First-principles data

| formula | symmetry | functional | ⟨d⟩ from the I site to its 6 NNs [Å] |
|---|---|---|---|
| CsFr₂I₆K₃ | C2/m | r2SCAN | 3.749 |
| Br₂HIRb₄ | P2/m | r2SCAN | 3.551 |